Computed values

r2SCAN+rVV10 run on RbMgInAs2 (space group C2/m, monoclinic) finished: nearest neighbours (Mg–As) = 2.62 Å, nearest neighbours (In–As) = 2.64 Å, nearest neighbours (Rb–As) = 3.45 Å
r2SCAN+rVV10 run on La6PtCl11 (space group C2/m, monoclinic) finished: mean Bader basin volume (La) = 22.3 Å³, mean Bader basin volume (Pt) = 36.9 Å³, mean Bader basin volume (Cl) = 29.1 Å³
r2SCAN+rVV10 run on Bi2AuF12 (space group P-1, triclinic) finished: volume = 14.4 Å³/atom
r2SCAN meta-GGA run on CuPtAsSe2 (space group Cmc21, orthorhombic) finished: mean Bader basin volume (Cu) = 14.2 Å³, mean Bader basin volume (Pt) = 19.2 Å³, mean Bader basin volume (As) = 17.4 Å³, mean Bader basin volume (Se) = 23.3 Å³
r2SCAN meta-GGA run on Sr4SnBi (space group P4/mmm, tetragonal) finished: states at the Fermi level = 0.42 per eV per atom
r2SCAN meta-GGA run on CaY2PdO6 (space group P21/c) finished: volume = 12.6 Å³/atom
r2SCAN meta-GGA run on AgSnNb2S4 (space group P-3m1, trigonal) finished: states at the Fermi level = 0.22 per eV per atom
r2SCAN meta-GGA run on AgAu4Zn15 (space group P4/mmm, tetragonal) finished: computed band gap = 0.00 eV